Calculated properties

* amorphous InGaZnO4 (cooled at 270 K/ps), O atom (bonded to 1 In and 3 Zn; to 1 In, 1 Ga and 2 Zn without the defect; 2.29 Å from the defect) at an O vacancy (charge 0; the missing O was bonded to 1 In, 1 Ga and 2 Zn; nearest metals Zn at 1.7 Å, Zn at 1.7 Å, Ga at 1.7 Å, In at 2.4 Å and In at 3.4 Å): HSE06 on r2SCAN geometries (remark: such values missed their lab check; a learned potential made the glass; includes a lasting rearrangement of the glass) ¹⁷O NMR quadrupolar coupling parameter C_Q 3.79 MHz